PBEsol run on Sb2S3, sheet, +1.5% biaxial strain in its plane finished: electron affinity (EA) = 4.4 eV
rev-vdW-DF2 run on hexagonal Mo3WO8 in No. 187, uniaxial strain ∥ [1-100]: +2% finished: harmonic average of the effective mass of holes over crystal directions = 0.521 m₀, energy difference ΔE with respect to the unstrained lattice = 5.754 meV atom⁻¹, uniaxial normal stress (compression negative) = 8.053 GPa